With DFT (r2SCAN), we obtain for Y2NiSi2 (Cmcm) an atomic volume of 19.7 Å^3/atom.
With DFT (r2SCAN), we obtain for Ba2AuP (P63/mmc) an atomic volume of 37.1 Å^3/atom.
Calculations on orthorhombic MoPdAgCl6 (No. 18) with r²SCAN+U+rVV10 yield an atomic volume of 22.4 Å^3/atom.
Calculations on orthorhombic Cs3P11 (No. 60) with hybrid DFT (HSE06) yield an atomic volume of 34.4 Å^3/atom.